First-principles data

Sn5Pb3S2Se2Te4 (space group I4mm, no. 107) by r2SCAN (remark: doubtful: it includes the strain energy of another functional's geometry) -> energy of mixing from Pb4SSeTe2 and Sn4SSeTe2 in the P4mm structure -5.785 meV/atom